First-principles data

crystal	symmetry	measured	functional	result
orthorhombic (O2)Bi2F6	No. 64	-	HSE06 hybrid DFT	computed least direct gap 4.00 eV; computed band gap with spin-orbit coupling 3.85 eV
Li3Ni5OF11	P1	-	HSE06 hybrid DFT	computed least direct gap 4.53 eV
BaGd2Cl8	C2/m	-	HSE06 hybrid DFT	computed least direct gap 5.16 eV
rhombohedral FeTc3O12	No. 161	-	r2SCAN meta-GGA	computed least direct gap 2.21 eV
LaCuTe2	P21/c	-	HSE06 hybrid DFT	computed least direct gap 1.21 eV; computed band gap with spin-orbit coupling 0.95 eV; computed least direct gap with spin-orbit coupling 0.95 eV
orthorhombic Na6FeF8	No. 71	-	HSE06 hybrid DFT	computed least direct gap 3.77 eV
orthorhombic Pa3WN7	No. 20	-	r2SCAN meta-GGA	computed least direct gap 1.46 eV; computed band gap with spin-orbit coupling 1.26 eV
monoclinic C21H15ClO	No. 9	-	HSE06 hybrid DFT	computed least direct gap 2.92 eV; computed band gap with spin-orbit coupling 2.89 eV
zincblende CdS	No. 216	band gap 2.5 eV (cubic, direct), band gap 2.42 eV (sphalerite, 298 K)	HSE06 hybrid DFT	computed least direct gap 2.11 eV; computed band gap with spin-orbit coupling 2.10 eV
monoclinic PaMo5O16	No. 3	-	HSE06 hybrid DFT	computed least direct gap 1.81 eV
monoclinic Ba2Au2HgH6	No. 12	-	HSE06 hybrid DFT	computed least direct gap 1.46 eV; computed band gap with spin-orbit coupling 1.04 eV; computed least direct gap with spin-orbit coupling 1.38 eV
YAgP2S6	P-31c	-	GW (G0W0 from r2SCAN)	computed least direct gap 3.62 eV; quasiparticle weight at valence top 0.77; quasiparticle weight at conduction bottom 0.79; computed band gap with spin-orbit coupling 3.53 eV; computed least direct gap with spin-orbit coupling 3.61 eV
orthorhombic FrGeH3	No. 31	-	HSE06 hybrid DFT	computed least direct gap 2.64 eV; computed band gap with spin-orbit coupling 2.61 eV; computed least direct gap with spin-orbit coupling 2.62 eV
Ba2SnS4	Ama2	-	HSE06 hybrid DFT	computed least direct gap 3.56 eV; computed band gap with spin-orbit coupling 3.53 eV; computed least direct gap with spin-orbit coupling 3.53 eV
tetragonal RbTl2Cu2F7	No. 139	-	HSE06 hybrid DFT	computed least direct gap 3.70 eV
CsYSe4	P4/nbm	-	HSE06 hybrid DFT	computed least direct gap 1.95 eV; computed band gap with spin-orbit coupling 1.25 eV